DFT results

Q: What does ωB97M-V/SMD//B3LYP-D4 give for the second transition state in the aqueous cleavage of the B-O bond of B(OH)2-OSi(OH)3 (a cluster model of borosilicate glass) by HF (4 further explicit waters, etchant at 1 mol/L, associative path; at this point: H transfer)?
A: The Wiberg bond index (WBI) for the B-O bond to the departing group is 0.61, the intrinsic atomic orbital partial charge on the central boron atom is 0.95 e and the intrinsic atomic orbital (IAO) charge of the departing oxygen is -0.84 e.